Relaxed structures from a DFT study of these cases:
- P on Si's site with added H near the interface of SiO2 on the polar faces of 4H-SiC
- P on Si's site near the interface of SiO2 on the polar faces of 4H-SiC

They can include metastable forms and reference structures, such as a clean host or a free molecule. Learned potentials proposed many of the starting structures, and made any amorphous part.

A periodic cell (C91H8O63PSi119, charge -1), relaxed in r2SCAN:
282
Lattice="11.0972 0 0 -0.4268 11.089 0 -0.8096 0.6209 25.9901" pbc="T T T"
C 4.052 4.627 0.5
C 4.925 1.624 0.634
C 3.164 7.618 0.631
C 7.949 1.035 0.729
C 1.874 2.374 0.749
C 0.96 5.293 0.721
C 6.148 6.855 0.698
C 8.265 9.02 0.696
C 2.307 10.552 0.749
C 10.839 0.104 0.756
C 10.001 3.044 0.777
C 7.021 3.881 0.773
C 9.171 6.058 0.808
C 0.171 8.281 0.796
C 5.294 9.806 0.773
Si 3.616 2.888 1.225
Si 2.743 5.845 1.167
Si 6.584 2.166 1.345
Si 5.727 5.121 1.293
Si 7.843 7.314 1.35
Si 4.868 8.077 1.333
Si 1.884 8.81 1.339
Si 7.022 10.313 1.266
Si 1.448 0.653 1.372
Si 0.593 3.57 1.377
Si 8.725 4.309 1.387
Si -0.238 6.577 1.43
Si 9.971 9.491 1.373
Si 4.023 11.034 1.354
Si 9.62 1.357 1.489
C 2.734 5.832 3.118
C 1.452 0.659 3.25
C 6.579 2.141 3.23
C 3.605 2.887 3.152
C 5.713 5.101 3.19
C 7.86 7.31 3.229
C 4.864 8.062 3.212
C 1.888 8.796 3.225
C 7.018 10.302 3.184
C 4.02 11.026 3.232
C 9.585 1.378 3.322
C 0.601 3.598 3.253
C 8.719 4.346 3.257
C -0.239 6.562 3.281
C 9.982 9.512 3.251
Si 5.293 3.375 3.841
Si 2.323 4.112 3.815
Si 4.432 6.33 3.821
Si 1.478 7.061 3.847
Si 6.576 8.561 3.837
Si 6.155 0.418 3.86
Si 3.168 1.167 3.852
Si 0.192 1.885 3.917
Si 8.282 2.623 3.89
Si 10.428 4.834 3.889
Si 7.422 5.585 3.855
Si 9.565 7.795 3.887
Si 3.59 9.297 3.862
Si 0.6 10.018 3.876
Si 8.709 10.742 3.897
C 6.15 0.405 5.75
C 5.293 3.368 5.739
C 2.321 4.109 5.721
C 7.423 5.586 5.743
C 4.433 6.331 5.72
C 1.47 7.061 5.738
C 6.571 8.555 5.732
C 3.163 1.16 5.751
C 0.178 1.885 5.789
C 8.277 2.622 5.769
C 10.422 4.838 5.765
C 9.563 7.798 5.766
C 3.586 9.292 5.751
C 0.595 10.021 5.764
C 8.702 10.745 5.775
Si 1.459 0.657 6.403
Si 9.556 1.385 6.394
Si 6.566 2.124 6.384
Si 3.591 2.88 6.385
Si 0.617 3.616 6.382
Si 8.707 4.353 6.38
Si 5.709 5.099 6.363
Si 2.739 5.827 6.373
Si -0.24 6.567 6.376
Si 7.844 7.318 6.369
Si 4.864 8.055 6.373
Si 1.882 8.79 6.381
Si 9.986 9.522 6.405
Si 6.995 10.266 6.402
Si 4.016 11.013 6.391
C 5.705 5.1 8.239
C -0.244 6.571 8.249
C 7.838 7.325 8.239
C 1.454 0.66 8.288
C 9.549 1.381 8.265
C 6.56 2.112 8.263
C 3.589 2.873 8.279
C 0.616 3.615 8.256
C 8.707 4.352 8.254
C 2.729 5.821 8.256
C 4.86 8.051 8.26
C 1.873 8.792 8.257
C 9.98 9.526 8.287
C 6.991 10.266 8.288
C 4.011 11.009 8.281
Si 6.969 3.846 8.846
Si 7.847 0.897 8.94
Si 4.858 1.64 8.943
Si 1.885 2.391 8.927
Si 10.01 3.098 8.864
Si 4.009 4.599 8.914
Si 1.024 5.334 8.911
Si 9.129 6.111 8.853
Si 6.144 6.82 8.9
Si 3.144 7.55 8.89
Si 0.17 8.292 8.904
Si 8.264 9.033 8.929
Si 5.287 9.773 8.932
Si 2.308 10.51 8.915
Si -0.689 11.257 8.917
C 10.017 3.088 10.724
C 6.961 3.834 10.691
C 9.116 6.124 10.706
C 1.882 2.399 10.83
C 4.013 4.6 10.815
C 1.014 5.327 10.812
C 6.145 6.818 10.785
C 3.129 7.546 10.751
C 0.158 8.287 10.787
C 8.266 9.033 10.829
C 5.288 9.77 10.824
C 2.303 10.51 10.8
C -0.691 11.268 10.803
C 7.848 0.891 10.854
C 4.855 1.639 10.864
Si 8.7 4.355 11.125
Si 1.452 0.663 11.416
Si 5.749 5.087 11.393
Si 2.73 5.838 11.438
Si -0.291 6.553 11.406
Si 4.84 8.031 11.434
Si 1.868 8.776 11.408
Si 9.987 9.535 11.41
Si 9.558 1.412 11.47
Si 6.584 2.147 11.458
Si 3.579 2.893 11.499
Si 0.575 3.612 11.465
Si 7.828 7.317 11.483
Si 6.99 10.23 11.524
Si 4.006 10.978 11.48
C 8.706 4.351 12.85
C 4.766 7.991 13.228
C 1.468 0.669 13.272
C 5.796 5.071 13.267
C 2.74 5.825 13.337
C -0.311 6.521 13.301
C 1.84 8.78 13.283
C 10.006 9.563 13.265
C 9.568 1.451 13.439
C 6.603 2.159 13.381
C 0.541 3.613 13.421
C 7.864 7.316 13.435
C 7.027 10.231 13.444
C 4.012 10.958 13.398
C 3.567 2.908 13.457
Si 8.334 2.873 13.893
Si 10.172 4.788 13.866
Si 7.605 5.446 13.851
Si 4.513 6.308 13.864
Si 1.404 7.052 13.891
Si 9.615 7.83 13.896
Si 0.612 10.032 13.89
Si 6.155 0.407 13.986
Si 3.164 1.131 13.96
Si 0.213 1.864 14.002
Si 5.333 3.404 13.951
Si 2.227 4.184 14.041
Si 3.551 9.16 13.97
Si 8.748 10.774 13.974
P 6.595 8.518 14.362
C 8.699 4.383 15.172
H 1.29 7.101 15.342
O 4.754 6.156 15.513
O 9.894 8.03 15.505
O 0.715 10.212 15.539
O 6.024 0.522 15.595
O 2.976 1.039 15.599
O 5.505 3.617 15.584
O 3.352 8.915 15.608
O 8.993 10.616 15.607
O 0.446 1.661 15.666
O 2.007 4.483 15.668
O 7.449 8.595 15.948
Si 1.555 0.548 16.224
H 8.686 4.412 16.258
Si 8.927 9.112 16.257
Si 5.188 4.926 16.483
Si 6.24 0.849 17.138
H 10.408 1.729 17.074
Si 2.433 5.146 17.093
O 2.515 6.76 17.12
Si 3.159 8.258 17.083
O 7.47 1.886 17.307
O 3.908 4.565 17.412
O 6.297 5.292 17.603
O 4.64 8.246 17.741
O 4.909 1.55 17.76
O 9.261 9.063 17.829
O 1.249 11.502 17.83
O 6.143 10.526 17.855
O 10.036 1.56 17.953
O 2.163 9.112 18.048
O 1.535 4.6 18.331
Si 8.637 2.207 18.378
O 8.782 3.825 18.525
Si 5.712 9.134 18.553
O 9.079 6.531 18.688
Si 8.597 8.069 18.922
O 6.986 8.203 18.891
Si 1.556 10.325 18.932
Si 4.6 2.275 19.176
Si 5.919 5.103 19.204
O 3.03 2.63 19.339
O 5.512 3.559 19.459
Si 8.757 5.143 19.467
Si 1.909 3.737 19.662
H 4.883 6.028 19.656
O 0.18 10.03 19.727
O 8.187 1.505 19.773
O 5.012 9.577 19.943
O 7.268 5.331 20.075
O 2.629 10.67 20.119
O 0.547 3.038 20.201
O 5.053 1.196 20.289
O 9.14 8.582 20.351
Si 4.177 10.77 20.621
O 9.813 4.91 20.666
O 2.444 4.702 20.884
Si -0.934 9.725 20.855
Si 8.702 1.198 21.268
Si -0.5 3.639 21.295
O 9.298 11.025 21.294
O 9.548 2.506 21.734
O 1.051 6.738 21.768
O 7.393 0.952 22.216
Si 1.658 5.286 22.179
O -0.197 9.082 22.153
O 4.589 10.66 22.189
O 0.423 4.25 22.505
Si 0.192 7.661 22.784
Si 5.654 11.535 23.053
O 9.958 6.813 23.208
O 2.54 5.537 23.512
O 5.219 1.571 23.806
O 8.825 4.459 24.091
O 1.132 7.896 24.088
O 4.095 3.697 24.215
O 9.75 2.027 24.315
O 5.084 5.984 24.313
O 3.929 8.173 24.272
O 6.665 8.251 24.275
O 2.377 10.104 24.328
O 8.711 10.364 24.331
O 6.173 10.669 24.305
O -0.006 11.246 24.327
O 2.624 1.571 24.355
Si 9.58 5.878 24.466
Si 3.678 5.175 24.608
Si 4.076 2.197 24.737
Si 5.316 7.509 24.822
Si 2.437 8.553 24.777
Si 7.312 9.67 24.834
Si 1.494 11.312 24.897
Si 9.625 11.622 24.884
Si 8.786 3.121 25.04
O 7.429 2.144 25.319
O -0.108 5.655 25.282
O 8.531 6.757 25.348
H 0.981 3.006 25.643
H 6.243 4.49 25.669
H -0.659 8.856 25.691
H 4.453 10.436 25.671

A periodic cell (C91H8O63PSi119, charge +3), relaxed in r2SCAN:
282
Lattice="11.0972 0 0 -0.4268 11.089 0 -0.8096 0.6209 25.9901" pbc="T T T"
C 4.06 4.636 0.493
C 4.933 1.636 0.636
C 3.177 7.629 0.608
C 10.857 0.113 0.745
C 7.97 1.045 0.707
C 1.889 2.387 0.744
C 0.964 5.291 0.69
C 6.169 6.863 0.685
C 8.286 9.03 0.686
C 2.323 10.566 0.74
C 10.014 3.047 0.765
C 7.031 3.888 0.761
C 9.2 6.056 0.774
C 0.195 8.293 0.784
C 5.307 9.819 0.766
Si 3.627 2.906 1.223
Si 2.761 5.87 1.159
Si 6.586 2.178 1.335
Si 5.735 5.136 1.281
Si 7.85 7.342 1.343
Si 4.879 8.092 1.318
Si 1.906 8.831 1.328
Si 7.031 10.328 1.252
Si 4.032 11.05 1.348
Si 1.461 0.665 1.364
Si 0.597 3.575 1.375
Si 8.735 4.311 1.375
Si -0.22 6.612 1.433
Si 9.984 9.51 1.365
Si 9.637 1.366 1.483
C 2.752 5.844 3.113
C 1.475 0.671 3.248
C 6.603 2.149 3.221
C 3.625 2.899 3.153
C 8.741 4.358 3.248
C 5.733 5.111 3.183
C 7.887 7.317 3.22
C 4.885 8.072 3.204
C 1.913 8.808 3.22
C 10.01 9.523 3.247
C 7.043 10.313 3.176
C 4.042 11.036 3.23
C 9.609 1.389 3.319
C 0.623 3.611 3.251
C -0.214 6.572 3.274
Si 3.188 1.183 3.85
Si 5.311 3.39 3.835
Si 2.344 4.13 3.815
Si 7.44 5.595 3.849
Si 4.452 6.345 3.817
Si 1.506 7.082 3.848
Si 6.593 8.577 3.828
Si 6.173 0.432 3.855
Si 0.215 1.898 3.915
Si 8.302 2.635 3.884
Si 10.447 4.846 3.886
Si 9.585 7.814 3.886
Si 3.611 9.313 3.859
Si 0.626 10.034 3.874
Si 8.73 10.756 3.891
C 6.178 0.418 5.747
C 5.321 3.38 5.735
C 2.35 4.127 5.728
C 7.449 5.597 5.739
C 4.46 6.343 5.72
C 1.501 7.076 5.742
C 6.598 8.566 5.726
C 3.192 1.174 5.753
C 0.209 1.9 5.79
C 8.305 2.634 5.764
C 10.45 4.852 5.764
C 9.594 7.809 5.765
C 3.616 9.305 5.753
C 0.631 10.032 5.769
C 8.733 10.756 5.772
Si 1.492 0.669 6.404
Si 9.589 1.397 6.388
Si 6.596 2.136 6.379
Si 3.621 2.892 6.386
Si 0.648 3.629 6.384
Si 8.737 4.361 6.375
Si 5.739 5.108 6.36
Si 2.771 5.843 6.383
Si -0.206 6.578 6.375
Si 7.875 7.326 6.361
Si 4.894 8.066 6.368
Si 1.918 8.799 6.391
Si 10.024 9.533 6.399
Si 7.026 10.278 6.393
Si 4.046 11.027 6.389
C 5.733 5.114 8.243
C 7.87 7.337 8.236
C 1.487 0.676 8.293
C 9.584 1.397 8.262
C 6.589 2.13 8.262
C 3.621 2.891 8.286
C 0.651 3.634 8.263
C 8.738 4.363 8.252
C 2.767 5.848 8.282
C -0.204 6.587 8.251
C 4.895 8.068 8.263
C 1.917 8.802 8.282
C 10.022 9.541 8.281
C 7.022 10.284 8.284
C 4.042 11.027 8.285
Si 7.002 3.859 8.847
Si 9.173 6.117 8.835
Si 7.883 0.92 8.923
Si 4.891 1.655 8.947
Si 1.919 2.405 8.934
Si 10.048 3.111 8.863
Si 4.042 4.611 8.926
Si 1.063 5.35 8.923
Si 6.173 6.831 8.886
Si 3.2 7.569 8.923
Si 0.21 8.305 8.911
Si 8.31 9.05 8.9
Si 5.317 9.788 8.918
Si 2.341 10.527 8.923
Si -0.653 11.271 8.916
C 10.056 3.103 10.726
C 6.991 3.85 10.699
C 9.168 6.128 10.689
C 7.885 0.923 10.84
C 1.914 2.418 10.838
C 4.045 4.616 10.833
C 1.06 5.352 10.833
C 6.174 6.831 10.785
C 3.207 7.575 10.837
C 0.206 8.303 10.801
C 8.309 9.051 10.795
C 5.316 9.79 10.824
C 2.336 10.531 10.81
C -0.66 11.282 10.807
C 4.887 1.656 10.876
Si 8.734 4.363 11.124
Si 1.48 0.686 11.425
Si 5.776 5.094 11.405
Si -0.25 6.571 11.415
Si 7.884 7.312 11.373
Si 1.908 8.81 11.437
Si 10.027 9.553 11.408
Si 7.026 10.277 11.424
Si 9.594 1.433 11.471
Si 6.608 2.167 11.471
Si 3.605 2.909 11.519
Si 0.609 3.631 11.478
Si 2.773 5.852 11.477
Si 4.918 8.068 11.453
Si 4.025 11.007 11.492
C 8.739 4.357 12.849
C 1.485 0.686 13.277
C 5.823 5.08 13.285
C -0.291 6.546 13.317
C 7.873 7.319 13.295
C 1.902 8.803 13.31
C 10.033 9.567 13.282
C 7.021 10.227 13.337
C 9.583 1.455 13.447
C 6.629 2.166 13.405
C 0.568 3.637 13.425
C 2.799 5.88 13.383
C 4.992 8.073 13.435
C 4.027 10.985 13.412
C 3.589 2.929 13.477
Si 7.626 5.435 13.839
Si 8.357 2.889 13.914
Si 10.198 4.803 13.883
Si 1.427 7.087 13.928
Si 9.609 7.837 13.868
P 6.679 8.537 13.925
Si 0.639 10.059 13.911
Si 6.158 0.427 14.001
Si 3.166 1.158 13.985
Si 0.235 1.882 14.02
Si 5.351 3.41 13.995
Si 4.574 6.291 13.963
Si 8.751 10.78 13.951
Si 2.252 4.206 14.075
Si 3.568 9.238 14.075
C 8.718 4.422 15.18
H 1.25 7.166 15.372
O 9.49 7.94 15.494
O 6.938 8.566 15.498
O 6.065 0.39 15.605
O 2.966 1.026 15.61
O 5.522 3.632 15.617
O 4.821 6.171 15.579
O 0.671 10.223 15.551
O 8.695 10.513 15.576
O 0.442 1.67 15.67
O 1.984 4.491 15.678
O 3.342 8.933 15.67
Si 8.461 9.011 16.146
Si 1.539 0.555 16.253
H 8.694 4.459 16.266
Si 5.191 4.914 16.562
Si 2.389 5.133 17.129
O 2.431 6.75 17.101
Si 3.079 8.24 17.146
Si 6.224 0.715 17.179
H 10.434 1.801 17.167
O 7.453 1.752 17.31
O 3.872 4.568 17.419
O 6.278 5.288 17.685
O 8.647 8.933 17.705
O 1.655 0.429 17.846
O 4.885 1.421 17.764
O 4.545 8.152 17.8
O 6.082 10.361 17.877
O 10.008 1.507 17.982
O 2.098 9.122 18.076
O 1.491 4.571 18.346
Si 8.595 2.143 18.393
O 8.716 3.766 18.499
O 8.932 6.472 18.696
Si 5.559 9.042 18.679
Si 8.353 7.96 18.973
Si 1.47 10.332 18.959
O 6.746 8.035 19.111
Si 4.559 2.199 19.159
O 2.999 2.595 19.278
Si 5.89 5.022 19.286
O 5.505 3.461 19.403
Si 8.705 5.061 19.48
O 0.041 10.016 19.626
Si 1.885 3.685 19.666
O 8.128 1.453 19.781
H 4.832 5.905 19.765
O 4.808 9.544 19.997
O 0.537 2.971 20.215
O 7.241 5.207 20.159
O 2.476 10.675 20.2
O 4.961 1.153 20.315
O 9.041 8.587 20.274
O 9.82 4.859 20.624
Si 4.031 10.762 20.692
Si 10.08 9.702 20.805
O 2.436 4.639 20.888
Si 8.656 1.169 21.275
Si -0.516 3.593 21.291
O 9.241 10.99 21.308
O 9.509 2.479 21.731
O 1.06 6.706 21.742
O -0.227 9.045 22.062
O 7.347 0.928 22.224
Si 1.644 5.249 22.167
O 4.502 10.659 22.243
O 0.395 4.23 22.503
Si 0.203 7.656 22.728
Si 5.617 11.514 23.061
O 9.968 6.813 23.18
O 2.517 5.517 23.514
O 5.23 1.56 23.85
O 1.14 7.931 24.035
O 8.824 4.469 24.093
O 4.123 3.706 24.219
O 9.767 2.032 24.308
O 5.088 5.989 24.307
O 3.949 8.188 24.258
O 6.706 8.228 24.279
O 2.408 10.127 24.328
O 8.718 10.369 24.323
O 6.156 10.639 24.306
O 0.006 11.232 24.319
O 2.614 1.601 24.36
Si 9.591 5.882 24.424
Si 3.68 5.181 24.581
Si 4.075 2.208 24.73
Si 2.448 8.567 24.733
Si 5.33 7.514 24.794
Si 7.323 9.669 24.811
Si 1.506 11.326 24.877
Si 9.64 11.622 24.859
Si 8.8 3.121 25.02
O 7.446 2.136 25.319
O -0.104 5.709 25.282
O 8.576 6.774 25.354
H 0.997 3.021 25.638
H 6.252 4.493 25.655
H -0.634 8.863 25.679
H 4.467 10.449 25.663

A periodic cell (C91H8O63PSi119, charge -1), relaxed in r2SCAN:
282
Lattice="11.0972 0 0 -0.4268 11.089 0 -0.8096 0.6209 25.9901" pbc="T T T"
C 4.058 4.631 0.497
C 4.929 1.63 0.636
C 3.169 7.622 0.622
C 7.957 1.038 0.726
C 1.882 2.378 0.748
C 0.968 5.297 0.719
C 6.155 6.859 0.692
C 8.273 9.023 0.692
C 2.314 10.556 0.748
C 10.847 0.107 0.754
C 10.01 3.048 0.775
C 7.03 3.886 0.768
C 9.18 6.063 0.806
C 0.18 8.285 0.793
C 5.3 9.812 0.773
Si 3.622 2.894 1.225
Si 2.751 5.849 1.164
Si 6.593 2.171 1.34
Si 5.735 5.126 1.288
Si 7.851 7.317 1.345
Si 4.875 8.081 1.327
Si 1.892 8.814 1.335
Si 7.03 10.317 1.262
Si 1.455 0.657 1.37
Si 0.602 3.575 1.376
Si 8.734 4.313 1.383
Si -0.229 6.581 1.427
Si 9.979 9.495 1.369
Si 4.03 11.039 1.353
Si 9.629 1.361 1.486
C 2.746 5.839 3.117
C 1.464 0.665 3.248
C 6.59 2.147 3.225
C 3.615 2.894 3.151
C 5.724 5.107 3.186
C 7.872 7.315 3.225
C 4.875 8.068 3.208
C 1.901 8.801 3.221
C 9.996 9.517 3.248
C 7.03 10.308 3.181
C 4.03 11.032 3.23
C 9.598 1.384 3.32
C 0.614 3.605 3.253
C 8.732 4.352 3.254
C -0.225 6.567 3.279
Si 3.18 1.175 3.849
Si 5.305 3.381 3.836
Si 2.336 4.121 3.816
Si 7.434 5.59 3.849
Si 4.444 6.337 3.818
Si 1.493 7.068 3.846
Si 6.588 8.567 3.831
Si 6.167 0.425 3.854
Si 0.206 1.891 3.915
Si 8.294 2.628 3.885
Si 10.441 4.84 3.887
Si 9.578 7.8 3.883
Si 3.602 9.303 3.859
Si 0.615 10.023 3.873
Si 8.722 10.747 3.892
C 6.165 0.413 5.744
C 3.178 1.17 5.748
C 5.307 3.374 5.733
C 2.337 4.121 5.726
C 7.437 5.591 5.737
C 4.449 6.338 5.719
C 1.489 7.07 5.739
C 6.586 8.561 5.726
C 3.603 9.3 5.75
C 0.195 1.894 5.787
C 8.292 2.627 5.763
C 10.438 4.846 5.764
C 9.581 7.804 5.761
C 0.619 10.027 5.763
C 8.72 10.752 5.77
Si 1.476 0.666 6.402
Si 9.574 1.392 6.388
Si 6.58 2.133 6.377
Si 3.607 2.889 6.384
Si 0.634 3.625 6.383
Si 8.722 4.357 6.374
Si 5.724 5.104 6.356
Si 2.757 5.84 6.381
Si -0.221 6.575 6.373
Si 7.861 7.324 6.362
Si 4.88 8.063 6.369
Si 1.903 8.796 6.387
Si 10.009 9.529 6.394
Si 7.011 10.274 6.394
Si 4.03 11.024 6.384
C 8.725 4.355 8.246
C 5.721 5.104 8.232
C -0.217 6.581 8.244
C 7.859 7.33 8.231
C 1.474 0.669 8.288
C 9.572 1.39 8.256
C 6.575 2.124 8.256
C 3.607 2.884 8.281
C 0.636 3.627 8.259
C 2.753 5.838 8.274
C 4.882 8.061 8.257
C 1.901 8.797 8.272
C 10.011 9.535 8.27
C 7.01 10.277 8.278
C 4.026 11.022 8.273
Si 6.987 3.855 8.844
Si 9.157 6.113 8.838
Si 7.868 0.914 8.925
Si 4.876 1.649 8.941
Si 1.903 2.4 8.929
Si 10.03 3.105 8.862
Si 4.029 4.608 8.92
Si 1.046 5.347 8.919
Si 6.159 6.822 8.885
Si 3.182 7.564 8.921
Si 0.194 8.3 8.907
Si 8.298 9.046 8.901
Si 5.299 9.786 8.917
Si 2.326 10.521 8.917
Si -0.67 11.264 8.912
C 10.039 3.094 10.723
C 6.979 3.841 10.695
C 9.148 6.124 10.679
C 7.868 0.908 10.823
C 1.9 2.409 10.833
C 4.031 4.608 10.826
C 1.043 5.344 10.827
C 6.157 6.802 10.764
C 3.194 7.569 10.808
C 0.191 8.295 10.796
C 8.314 9.051 10.778
C 5.285 9.801 10.803
C 2.318 10.524 10.805
C -0.673 11.274 10.802
C 4.871 1.651 10.869
Si 8.722 4.365 11.12
Si 1.464 0.674 11.417
Si 5.767 5.088 11.397
Si -0.277 6.564 11.41
Si 7.84 7.335 11.406
Si 1.902 8.79 11.422
Si 10.009 9.542 11.407
Si 9.569 1.414 11.462
Si 6.605 2.149 11.454
Si 3.594 2.902 11.504
Si 0.594 3.623 11.465
Si 2.763 5.855 11.456
Si 4.948 8.071 11.468
Si 7.001 10.225 11.455
Si 4.014 10.996 11.481
C 8.725 4.347 12.847
C 1.47 0.674 13.274
C 5.81 5.08 13.286
C -0.304 6.537 13.316
C 7.909 7.249 13.316
C 1.876 8.792 13.302
C 10.005 9.556 13.277
C 9.571 1.44 13.441
C 6.615 2.168 13.389
C 0.556 3.623 13.422
C 2.776 5.86 13.364
C 4.864 8.037 13.398
P 6.615 8.528 13.363
C 7.015 10.31 13.358
C 4.015 10.975 13.411
C 3.578 2.918 13.467
Si 8.35 2.872 13.896
Si 10.185 4.794 13.871
Si 7.627 5.433 13.851
Si 1.41 7.071 13.907
Si 9.589 7.826 13.912
Si 0.609 10.038 13.896
Si 6.154 0.43 14.002
Si 3.157 1.145 13.971
Si 0.214 1.867 14.002
Si 5.345 3.407 13.971
Si 2.242 4.195 14.049
Si 4.546 6.292 13.951
Si 8.728 10.764 13.993
Si 3.547 9.216 14.062
C 8.713 4.38 15.175
H 1.266 7.139 15.356
O 9.576 7.974 15.521
O 0.684 10.21 15.541
O 6.005 0.486 15.609
O 2.952 1.038 15.605
O 5.508 3.612 15.606
O 4.76 6.137 15.577
O 8.758 10.515 15.603
O 0.422 1.652 15.665
O 2 4.476 15.671
O 3.312 8.96 15.678
O 6.982 8.52 15.858
Si 1.53 0.541 16.231
Si 8.438 8.985 16.2
H 8.698 4.414 16.261
Si 5.184 4.897 16.538
H 10.378 1.713 17.077
Si 2.407 5.126 17.109
O 2.456 6.741 17.116
Si 3.09 8.242 17.13
Si 6.215 0.793 17.162
O 7.451 1.825 17.317
O 3.88 4.546 17.435
O 6.277 5.247 17.67
O 4.889 1.526 17.764
O 4.549 8.185 17.803
O 8.928 9.01 17.756
O 1.233 11.498 17.834
O 6.07 10.475 17.907
O 10.022 1.552 17.963
O 2.083 9.086 18.083
O 1.501 4.573 18.336
Si 8.611 2.174 18.386
O 8.737 3.793 18.539
Si 5.627 9.077 18.597
O 8.986 6.497 18.709
Si 8.458 8.025 18.927
Si 1.491 10.32 18.946
O 6.842 8.105 19.019
Si 4.559 2.237 19.182
O 2.988 2.594 19.326
Si 5.887 5.06 19.27
O 5.464 3.518 19.497
Si 8.711 5.105 19.491
Si 1.878 3.705 19.664
H 4.85 5.983 19.72
O 0.088 10.037 19.686
O 8.161 1.472 19.779
O 4.902 9.539 19.972
O 7.236 5.259 20.144
O 0.52 3.006 20.212
O 2.54 10.658 20.158
O 4.992 1.158 20.299
O 9.077 8.571 20.318
Si 4.097 10.744 20.649
O 9.798 4.886 20.667
Si -0.997 9.701 20.832
O 2.425 4.666 20.885
Si 8.669 1.176 21.275
Si -0.524 3.615 21.304
O 9.253 10.997 21.316
O 9.518 2.485 21.74
O 1.048 6.715 21.76
O -0.221 9.056 22.108
O 7.353 0.939 22.215
Si 1.643 5.261 22.178
O 4.536 10.65 22.214
O 0.405 4.232 22.509
Si 0.19 7.653 22.763
Si 5.623 11.519 23.056
O 9.96 6.807 23.203
O 2.53 5.521 23.51
O 5.212 1.563 23.822
O 8.829 4.461 24.092
O 1.137 7.912 24.06
O 4.104 3.699 24.216
O 9.766 2.033 24.316
O 5.081 5.987 24.306
O 3.933 8.178 24.265
O 6.674 8.246 24.272
O 2.385 10.113 24.328
O 8.707 10.374 24.327
O 6.16 10.656 24.304
O -0.003 11.237 24.326
O 2.617 1.582 24.359
Si 9.588 5.879 24.464
Si 3.677 5.176 24.603
Si 4.072 2.201 24.741
Si 5.319 7.511 24.815
Si 2.439 8.559 24.765
Si 7.313 9.671 24.83
Si 1.497 11.316 24.896
Si 9.63 11.625 24.881
Si 8.795 3.123 25.039
O 7.441 2.143 25.316
O -0.098 5.66 25.279
O 8.543 6.762 25.347
H 0.989 3.012 25.643
H 6.252 4.495 25.664
H -0.65 8.859 25.688
H 4.459 10.443 25.67
